Simulation summary

compound, symmetry, case, theory, remark, mean electron mass [electron masses]
Cs2O4RbTc, I-42m, -, r²SCAN, -, 1.52
Bi2O3, P31c, -, r²SCAN, -, 0.34
H4KMgRb, I4mm, -, r²SCAN+rVV10, -, 0.47
AlFeRuTa, F-43m, -, r²SCAN, -, 0.24
Br6CsLiTe, P312, -, mBEEF, -, 1.72
AsBa2CuO, P2_1/m, -, r²SCAN, doubtful, 0.42
LuO2Rb, P6_3/mmc, -, vdW-DF-C09, -, 0.36
C6FeN6Sn2, P-3, "nanosheet, 1 layer", DFT-LDA, doubtful: the result may have an error that comes from the set-up or the analysis, 2.97
FrHgLiSe2, I-4m2, -, GGA-PBEsol, -, 0.11
H2ILa, R-3m, "nanosheet, 1 layer", HSE06+D3, -, 1.03
Cs2MgBr4, I4/mmm, -, SCAN+rVV10, -, 0.37
CaCl4Mn, P2/m, -, r²SCAN, doubtful, 1.82